With mBEEF, we obtain for ScAgGa (P-6m2) (-0.75% uniaxial strain along [1-100]) a density of states within about 0.2 eV of the Fermi level of 0.654 states/eV per atom, a mean Fermi velocity of 4.588 10⁵ m/s, an energy relative to the unstrained cell of 0.391 meV/atom and a uniaxial stress, positive in tension of 0.423 GPa. With rVV10, we obtain for monoclinic BiIn<sub>2</sub>SbS<sub>2</sub> (Cm, monoclinic) a lowest optical phonon at the zone centre (negative if imaginary) of 40.49 cm⁻¹. With DFT (PBEsol), we obtain for triclinic CsBr<sub>3</sub> (P-1, triclinic) a volume of 46.2 Å³/atom. With PET-OMat-S (machine-learned potential), we obtain for MgAs2 (I4122) a shear modulus (Hill average) of 15.29 GPa, a Young's modulus (Hill average) of 40.17 GPa, an elastic constant C11 of 41.95 GPa, an elastic constant C12 of 32.39 GPa, an elastic constant C13 of 27.65 GPa and an elastic constant C33 of 69.00 GPa. With PET-MAD-S 1.6 (machine-learned potential), we obtain for hexagonal Ga<sub>2</sub>Cu<sub>2</sub>ZrLa (P-6m2, hexagonal) an elastic constant C44 of 32.20 GPa, a Poisson's ratio (Hill average) of 0.294, a longitudinal speed of sound in a polycrystal of 4.414 km/s, a transverse speed of sound in a polycrystal of 2.384 km/s and an elastic Debye temperature of 294.8 K. Calculations on tetragonal PdTa (P4/nmm, tetragonal) with DFT (r2SCAN) yield a theoretical band gap of 0.00 eV. Calculations on orthorhombic Al<sub>6</sub>PAs<sub>5</sub> (C222, orthorhombic) with HLE17 yield a hole mass (harmonic mean over directions) of 0.308 m_e. Calculations on rhombohedral AuSbSe<sub>2</sub> (R-3m, rhombohedral) with LC-ωPBE yield a volume of 28.1 Å³/atom. Calculations on orthorhombic Al<sub>3</sub>BP<sub>3</sub>As (Pmm2, orthorhombic) ((001) biaxial strain, ε = +1.5%) with DFT (LDA) yield a theoretical band gap of 0.69 eV. With LAK, we obtain for hexagonal SnZnZr (P6<sub>3</sub>/mmc, hexagonal) a formation energy of -0.18 eV/atom. Calculations on tetragonal Ge<sub>13</sub>C (I-4m2, tetragonal) ((001) biaxial strain, ε = +2%) with GFN1-xTB (tight binding) yield a volume of 22.9 Å³/atom. With hybrid DFT (HSE06), we obtain for Li2AgInCl6 (R3) a theoretical smallest direct gap of 3.737 eV. With DFT (PBEsol), we obtain for Ga3PAsSb (C222) (remark: without LO-TO splitting) a highest zone-center phonon frequency of 335 cm-1. Calculations on SrGa4O7 (C2/c) (-0.75% uniaxial strain along [010]) with DFT (LDA) yield a theoretical band gap of 2.53 eV. Calculations on rhombohedral NaYO<sub>2</sub> (R-3m, rhombohedral) (with the lattice vectors of YCuO<sub>2</sub>) with DFT (r2SCAN) yield a mean distance to the nearest neighbour of 2.000 Å and a mean distance from the Na site to its 2 nearest neighbours of 1.923 Å. Calculations on Li2Cd2PBi (R3m) with SevenNet-l3i5 (machine-learned potential) yield a bulk modulus of 34 GPa.